r2SCAN run on ZrSiC2 (R3m), +2.25% strain along the [0001] axis, no transverse cell relaxation finished: static dielectric constant κ = 18.7